Computed values

Q: What does harmonic transition-state theory on rev-vdW-DF2 give for the reaction Rh(C2H4)2(acac)* → Rh(C2H4)(acac)* + C2H4* on Rh(111) (acac: acetylacetonate) (remark: this method missed its lab check on barriers; it probably has a faster way to split; DFT didn't follow the whole path)?
A: The decadic logarithm of the forward rate coefficient in s⁻¹ at 200 °C is 9.3, the decadic logarithm of the forward rate coefficient in s⁻¹ at 300 °C is 10.0, the decadic logarithm of the forward rate coefficient in s⁻¹ at 400 °C is 10.4, the log10 of the backward rate constant in site⁻¹ s⁻¹ at 300 °C and unit coverages is 6.7 and the common logarithm of the reaction probability per molecule striking the surface from the gas at 300 °C is 0.0.

Task: estimate the harmonic transition-state theory on RPBE//rev-vdW-DF2 result for the reaction Al(Me-amd)(CH3)2* → Al(CH3)2* + Me-amd* on Ru(0001) (Me-amd: N,N'-dimethylacetamidinate) (remark: a bond is so stretched that an adsorbate may be little more than its pieces).
Answer: decadic logarithm of the forward rate coefficient in s⁻¹ at 200 °C 12.0, decadic logarithm of the forward rate coefficient in s⁻¹ at 300 °C 12.4 and decadic logarithm of the forward rate coefficient in s⁻¹ at 400 °C 12.6

Q: What does harmonic transition-state theory on rev-vdW-DF2 give for Br atom transfer from adsorbed SiBr$_4$ to the Si-terminated (112) surface of tetragonal MoSi$_2$, leaving SiBr$_3$* (remark: this method missed its lab check on barriers)?
A: The decadic logarithm of the forward rate coefficient in s⁻¹ at 200 °C is 9.7, the decadic logarithm of the forward rate coefficient in s⁻¹ at 300 °C is 10.3, the decadic logarithm of the forward rate coefficient in s⁻¹ at 400 °C is 10.8, the log10 of the backward rate constant in site⁻¹ s⁻¹ at 300 °C and unit coverages is -4.2 and the common logarithm of the reaction probability per molecule striking the surface from the gas at 300 °C is -2.0.

Q: What does harmonic transition-state theory on RPBE//rev-vdW-DF2 give for CH$_3$CH$_2$C(O)CHCCC* → CH$_3$CHC(O)CHCCC* + H* on Ir(211)?
A: The decadic logarithm of the forward rate coefficient in s⁻¹ at 200 °C is 0.7, the decadic logarithm of the forward rate coefficient in s⁻¹ at 300 °C is 2.7, the decadic logarithm of the forward rate coefficient in s⁻¹ at 400 °C is 4.2 and the log10 of the backward rate constant in site⁻¹ s⁻¹ at 300 °C and unit coverages is 2.6.

Task: estimate the harmonic transition-state theory on RPBE//rev-vdW-DF2 result for loss of one H from AlH$_2$(N(CH$_3$)$_3$)* to form AlH(N(CH$_3$)$_3$)* and H* on molybdenum (110) (remark: no saddle, as the path falls straight to the products; further bonds break past the saddle).
Answer: decadic logarithm of the forward rate coefficient in s⁻¹ at 200 °C 12.3, decadic logarithm of the forward rate coefficient in s⁻¹ at 300 °C 12.4, decadic logarithm of the forward rate coefficient in s⁻¹ at 400 °C 12.4 and log10 of the backward rate constant in site⁻¹ s⁻¹ at 300 °C and unit coverages 10.7

Q: What does harmonic transition-state theory on RPBE//rev-vdW-DF2 give for the reaction AlH2(CH3)* → AlH(CH3)* + H* on Al-terminated Al3Ta(110)?
A: The decadic logarithm of the forward rate coefficient in s⁻¹ at 200 °C is 6.7, the decadic logarithm of the forward rate coefficient in s⁻¹ at 300 °C is 8.0, the decadic logarithm of the forward rate coefficient in s⁻¹ at 400 °C is 8.9 and the common logarithm of the reaction probability per molecule striking the surface from the gas at 300 °C is 0.0.

Task: estimate the harmonic transition-state theory on RPBE//rev-vdW-DF2 result for MoO$_2$(NH$_2$)Br* dissociation to MoO$_2$(NH)Br* and H* on the Mo/N termination of β-Mo$_2$N(001).
Answer: decadic logarithm of the forward rate coefficient in s⁻¹ at 200 °C -1.7, decadic logarithm of the forward rate coefficient in s⁻¹ at 300 °C 1.0 and decadic logarithm of the forward rate coefficient in s⁻¹ at 400 °C 2.8

Q: What does harmonic transition-state theory on r²SCAN+rVV10//rev-vdW-DF2 give for dissociation of adsorbed CH$_2$CH into C$_2$H$_2$* and H* on Al-terminated θ-CuAl$_2$(001) (remark: the same calculation in rev-vdW-DF2 missed its lab check on barriers)?
A: The decadic logarithm of the forward rate coefficient in s⁻¹ at 200 °C is 0.5, the decadic logarithm of the forward rate coefficient in s⁻¹ at 300 °C is 2.7, the decadic logarithm of the forward rate coefficient in s⁻¹ at 400 °C is 4.3 and the log10 of the backward rate constant in site⁻¹ s⁻¹ at 300 °C and unit coverages is 8.9.

Task: estimate the harmonic transition-state theory on optB88-vdW//rev-vdW-DF2 result for the SiI_ads → I_ads + Si_ads step on the Si-terminated Mo$_3$Si(110) surface (remark: the same calculation in rev-vdW-DF2 missed its lab check on barriers; the saddle has no imaginary mode on a rigid slab; the saddle is mainly another motion than the bond's breaking).
Answer: decadic logarithm of the forward rate coefficient in s⁻¹ at 200 °C 10.0, decadic logarithm of the forward rate coefficient in s⁻¹ at 300 °C 10.4, decadic logarithm of the forward rate coefficient in s⁻¹ at 400 °C 10.7 and log10 of the backward rate constant in site⁻¹ s⁻¹ at 300 °C and unit coverages 7.0

Q: What does harmonic transition-state theory on RPBE//rev-vdW-DF2 give for SiH$_3$SiH(ads) → SiH$_3$(ads) + SiH(ads) on NiSi$_2$(111) with Si termination?
A: The decadic logarithm of the forward rate coefficient in s⁻¹ at 200 °C is 9.4, the decadic logarithm of the forward rate coefficient in s⁻¹ at 300 °C is 10.0, the decadic logarithm of the forward rate coefficient in s⁻¹ at 400 °C is 10.4 and the log10 of the backward rate constant in site⁻¹ s⁻¹ at 300 °C and unit coverages is 7.8.

Task: estimate the harmonic transition-state theory on r²SCAN+rVV10//rev-vdW-DF2 result for the reaction W((CH3)3CN)2(N(CH3)2)2* + O* → W((CH3)3CN)2(CH3NCH2)(N(CH3)2)* + OH* on W(110) (remark: the same calculation in rev-vdW-DF2 missed its lab check on barriers).
Answer: log10 of the forward rate constant in site⁻¹ s⁻¹ at 200 °C and unit coverages -4.0, log10 of the forward rate constant in site⁻¹ s⁻¹ at 300 °C and unit coverages -1.1, log10 of the forward rate constant in site⁻¹ s⁻¹ at 400 °C and unit coverages 1.0 and log10 of the backward rate constant in site⁻¹ s⁻¹ at 300 °C and unit coverages -0.9

Task: estimate the harmonic transition-state theory on RPBE//rev-vdW-DF2 result for Br atom transfer from adsorbed TiBr$_2$ to the Si-terminated C54-TiSi$_2$(111) surface, leaving TiBr*.
Answer: decadic logarithm of the forward rate coefficient in s⁻¹ at 200 °C 9.3, decadic logarithm of the forward rate coefficient in s⁻¹ at 300 °C 9.8, decadic logarithm of the forward rate coefficient in s⁻¹ at 400 °C 10.2 and log10 of the backward rate constant in site⁻¹ s⁻¹ at 300 °C and unit coverages 10.2

Q: What does harmonic transition-state theory on optB88-vdW//rev-vdW-DF2 give for the reaction Al(CH3)ClI* → AlClI* + CH3* on Al-terminated γ-TiAl(110) (remark: the same calculation in rev-vdW-DF2 missed its lab check on barriers)?
A: The decadic logarithm of the forward rate coefficient in s⁻¹ at 200 °C is 8.6, the decadic logarithm of the forward rate coefficient in s⁻¹ at 300 °C is 9.2, the decadic logarithm of the forward rate coefficient in s⁻¹ at 400 °C is 9.7, the log10 of the backward rate constant in site⁻¹ s⁻¹ at 300 °C and unit coverages is 10.8 and the common logarithm of the reaction probability per molecule striking the surface from the gas at 300 °C is 0.0.

Q: What does harmonic transition-state theory on optB88-vdW//rev-vdW-DF2 give for CH$_2$NCH$_2$* → CH$_2$NCH* + H* on Cu(111) (remark: the same calculation in rev-vdW-DF2 missed its lab check on barriers)?
A: The decadic logarithm of the forward rate coefficient in s⁻¹ at 200 °C is 1.8, the decadic logarithm of the forward rate coefficient in s⁻¹ at 300 °C is 3.9, the decadic logarithm of the forward rate coefficient in s⁻¹ at 400 °C is 5.4 and the log10 of the backward rate constant in site⁻¹ s⁻¹ at 300 °C and unit coverages is 8.7.

Q: What does harmonic transition-state theory on r²SCAN+rVV10//rev-vdW-DF2 give for AlClF$_2$(a) → AlClF(a) + F(a) on the Al-terminated (100) face of RuAl (remark: the same calculation in rev-vdW-DF2 missed its lab check on barriers)?
A: The decadic logarithm of the forward rate coefficient in s⁻¹ at 200 °C is -1.1, the decadic logarithm of the forward rate coefficient in s⁻¹ at 300 °C is 1.4, the decadic logarithm of the forward rate coefficient in s⁻¹ at 400 °C is 3.1, the log10 of the backward rate constant in site⁻¹ s⁻¹ at 300 °C and unit coverages is 10.7 and the common logarithm of the reaction probability per molecule striking the surface from the gas at 300 °C is 0.0.

Task: estimate the harmonic transition-state theory on rev-vdW-DF2 result for the reaction Al(N(CH3)2)Cl2* → AlCl2* + N(CH3)2* on Al/Ir-terminated IrAl(110) (remark: this method missed its lab check on barriers).
Answer: decadic logarithm of the forward rate coefficient in s⁻¹ at 200 °C 3.7, decadic logarithm of the forward rate coefficient in s⁻¹ at 300 °C 5.3, decadic logarithm of the forward rate coefficient in s⁻¹ at 400 °C 6.4, log10 of the backward rate constant in site⁻¹ s⁻¹ at 300 °C and unit coverages 8.1 and common logarithm of the reaction probability per molecule striking the surface from the gas at 300 °C 0.0